non-crystalline Al<sub>2</sub>O<sub>3</sub> with 7.2 surface OH groups per square nanometer, reaction O-H* + MoCl5 → O-MoCl4* + HCl at a full inhibitor layer of butyl(dimethylamino)dimethylsilane (bound by SiMe2(nBu)(NMe2) + H* → SiC6H15* + C2H7N; 2.7 per nm²), surface cell area 1.11 nm² by HSE06-D3(BJ)//r2SCAN+rVV10 (remark: not checked against measurements; a higher saddle may lie on the way; from a constrained structure, not a true saddle; one patch of a glass that a learned potential made; the slab has a lower form) -> transition-state energy (relative to the separated reactants) 2.50 eV, activation barrier (from the adsorbed state) 3.22 eV, shift of the transition-state energy by the inhibitor (inhibited less uninhibited surface, each at its best site) 3.95 eV
neutral Xe atom interacting with a neutral Ir atom in vacuum, lowest state found, repulsive part of V(R), classical collision of moving Xe with stationary Ir, lab-frame projectile energy by scalar-relativistic r2SCAN (remark: not checked against measurements) -> nuclear stopping cross section (at 168 eV) 469 eV Å², nuclear stopping cross section (at 505 eV) 934 eV Å², nuclear stopping cross section (at 1683 eV) 1810 eV Å², nuclear stopping cross section (at 5049 eV) 3050 eV Å²
Ru(CO)<sub>4</sub> + SiH<sub>2</sub>Cl<sub>2</sub> → Ru(SiH<sub>2</sub>Cl)Cl(CO)<sub>4</sub> (gas phase, oxidative addition) by ωB97X-D3(BJ) -> Hirshfeld charge on the Ru in the product 0.22 e
monoclinic HfO<sub>2</sub> (P2<sub>1</sub>/c, No. 14), oxygen monovacancy paired with a silicon-for-hafnium substitution (V<sub>O</sub>–Si<sub>Hf</sub>), charge +1, spin 1/2, on the O site with 3 Hf at a mean 2.08 Å, about C1 symmetry, nucleus: Si with 4 O at 1.67 to 1.72 Å, part of the defect, 3.33 Å from the atom with the most spin by PBEsol on HSE06 geometries (remark: this charge is never the stable one; the isotropic part lacks core polarization) -> isotropic ²⁹Si hyperfine coupling a 1.74 MHz, axial ²⁹Si hyperfine coupling b (A∥ = a + 2b) -0.47 MHz
cyclo[CH<sub>2</sub>CH<sub>2</sub>CH<sub>2</sub>CHCH]/MoSi<sub>2</sub>(10-11) (hexagonal, Si termination) by rev-vdW-DF2 (remark: this method missed its lab check) -> adsorption energy (negative if bound) -1.47 eV, formation energy (against CH4(g) and H2(g)) 3.34 eV
cubic Y2O3 (Ia-3), Ge on Y's site, in its lowest form at each charge by HSE06 (remark: not checked against measurements) -> relaxation volume (charge +1, Fermi level at the valence band top) -9.9 Å³, relaxation volume (charge +1, Fermi level at the conduction band bottom) -5.2 Å³, slope of the formation energy with tensile biaxial strain in the (001) plane (charge +1, Fermi level at the valence band top, minimum over orientations) 59 meV/%, slope of the formation energy with tensile biaxial strain in the (001) plane (charge +1, Fermi level at the valence band top, maximum over orientations) 114 meV/%, slope of the formation energy with tensile strain under uniaxial stress along [110] (charge +1, Fermi level at the valence band top, minimum over orientations) -6 meV/%, slope of the formation energy with tensile strain under uniaxial stress along [110] (charge +1, Fermi level at the valence band top, maximum over orientations) 53 meV/%
Al<sub>2</sub>Pt (Fm-3m, No. 225), nitrogen at an interstitial site (N<sub>i</sub>) by RPBE + defect scattering theory (remark: not checked against measurements) -> residual resistivity in the dilute limit 13.5 μΩ cm per at.%
tetragonal TiBaO<sub>3</sub>, tin-for-barium substitution (Sn<sub>Ba</sub>) by DD-RSH-CAM (remark: the perfect host is probably unstable at 0 K) -> zero phonon line (hole capture at charge 0) 2.32 eV, relaxation energy (hole capture at charge 0) 1.22 eV, mean phonon energy (hole capture at charge 0) 46 meV, lower bound on the Huang Rhys factor (hole capture at charge 0) 26.2, classical barrier to nonradiative capture (hole capture at charge 0) 0.25 eV, emission peak if radiative (hole capture at charge 0) 1.10 eV
polar orthorhombic (Pca21) ZrO2 with Y on 6.25% of the cation sites, compensating vacancies on 1.56% of the O sites and uncompensated vacancies on 1.56% of the O sites, stress-free, one quasi-random Zr30Y2O62 cell, uniform polarization reversal through the tetragonal structure by r2SCAN+rVV10 -> mean travel of the anions relative to the cations 0.538 Å, effective charge of an anion over its travel -1.97 e
initially bare MgO(100), after adsorbing 2.8 HBr per nm², removal of one surface atom as MgBr2(g), 1.41 nm² cell by rev-vdW-DF2//r2SCAN+rVV10 (remark: not checked against measurements; a rebuilt layer, which a real surface needn't reach; an upper bound) -> removal energy (at the easiest site found, with any ligands taken from the surface) 2.90 eV
H-terminated Si(100)-(2×1), one H per surface dimer atom, reaction Si-H* + MoOCl4 → Si-(MoOCl4·H)*, surface cell area 1.18 nm² by HSE06-D3(BJ)//r2SCAN+rVV10 (remark: r2SCAN+rVV10 missed its lab check on barriers) -> transition-state energy (relative to the separated reactants) -0.25 eV
ZrO<sub>2</sub>:(Y,V) in the polar Pca2₁ phase, on 9.38% and 9.38% of cation sites respectively, fully relaxed (zero stress), one Zr<sub>26</sub>Y<sub>3</sub>V<sub>3</sub>O<sub>64</sub> SQS realization, single ferroelectric domain, Voigt axes 1 ∥ long lattice vector and 3 ∥ P counted from fluorite by r2SCAN (remark: not checked against measurements; the polar phase is strongly distorted) -> piezoelectric constant e31 -2.70 C/m², piezoelectric constant e32 -2.47 C/m², piezoelectric constant e15 -0.80 C/m², piezoelectric constant e24 0.83 C/m²